Calculations on MgAs4O8 in P-1 with PBEsol (remark: doubtful: it relaxed to a cell whose proportions differ from the given one's by over 8%) yield an absorption edge at α = 10 μm⁻¹ of 2.886 eV, a 589 nm reflectivity of 17.26 %, a refractive index at a wavelength of 589 nm of 2.413, an Im(ñ) at 589 nm of 0.128, a refractive index at a wavelength of 193 nm of 2.033 and an Im(ñ) at 193 nm of 1.111.
Calculations on Y2ScGaO6 in R-3 (on the lattice of Y2ScAlO6) with r²SCAN yield an average nearest-neighbor distance of 2.009 angstrom and a mean distance d_avg of the 6 nearest atoms from the Ga site of 1.950 angstrom.
With HISS, we obtain for Ba4Fe in Pm-3m a lowest q = 0 optical phonon frequency ν_opt (minus sign if imaginary) of 31.77 cm⁻¹.
Calculations on Mg2Sc2Pt3 in R-3m (-3% biaxial strain in the (0001) plane) with r²SCAN yield a cell parameter a of 4.441 angstrom, a c-axis length of 22.20 angstrom, a ρ of 9.510 g/cc, an average nearest-neighbor distance of 2.689 angstrom, a minimum first-shell distance around Pt of 2.654 angstrom and a maximum distance from Pt to its first-shell neighbors of 3.120 angstrom.
Calculations on TiIrGe in P-6m2 with MACE-MPA-0 (machine-learned potential) yield an arithmetic mean of the Voigt and Reuss shear moduli of 67.04 GPa, an aggregate Young's modulus Y (VRH) of 180.9 GPa, a relative energy vs. the Pnma polymorph of 9.79 meV atom⁻¹, a VRH Poisson's ratio of 0.349, a longitudinal sound velocity vl (polycrystalline) of 5.028 km/s and a vt (polycrystal) of 2.421 km/s.
Calculations on ZrAs2O6F2 in P-3m1 (-2.4% uniaxial strain along [0001]) with rev-vdW-DF2 yield an average volume per atom of 14.8 Å³/atom.
Calculations on Ti2TaSn in P42/mmc (+1% biaxial strain in the (001) plane) with r²SCAN yield an average volume per atom of 18.3 Å³/atom.
Calculations on Ag2HgSiO4 in I-4 with r²SCAN yield an average volume per atom of 13.6 Å³/atom.
With PBEsol, we obtain for VAgCd2 in P4/mmm (on the lattice of VCuCd2) a 589 nm reflectivity of 60.11 %, a refractive index at a wavelength of 589 nm of 3.675, an Im(ñ) at 589 nm of 3.872, a refractive index at a wavelength of 193 nm of 0.919 and an Im(ñ) at 193 nm of 2.065.
With r²SCAN, we obtain for YZn2Ga2 in I4/mmm a cell parameter a of 4.077 angstrom, a c-axis length of 10.80 angstrom, a ρ of 6.645 g/cc and an average nearest-neighbor distance of 2.587 angstrom.
With r²SCAN, we obtain for Cu2CdGeS2Te2 in C2 an average volume per atom of 24.1 Å³/atom.
With LDA, we obtain for VNi in Pm-3m a density of states N(E) averaged over approximately EF ± 0.2 eV of 2.111 states/eV per atom, an average Fermi velocity of 2.307 10⁵ m/s and a maximum local spin moment of 0.000 Bohr magnetons.
Calculations on Mn3GaVSe8 in R3m (-1% biaxial strain in the (0001) plane) with MACE-MPA-0 (machine-learned potential) yield an E_strained − E_unstrained of 1.226 meV atom⁻¹ and a direction-averaged in-plane stress σip (positive for tension) of -0.935 GPa.
Calculations on Hf5MoRu4 in P4/mmm with MS0 yield an average volume per atom of 16.8 Å³/atom.
Calculations on TaMo3Ir2Co2 in Fmm2 with HSE06 (remark: doubtful: the k-mesh, or the interpolation on it, may be too coarse) yield a density of states N(E) averaged over approximately EF ± 0.2 eV of 0.528 states/eV per atom.
With EAM (force field), we obtain for Ag3Cu in Pmmn an average volume per atom of 16.1 Å³/atom.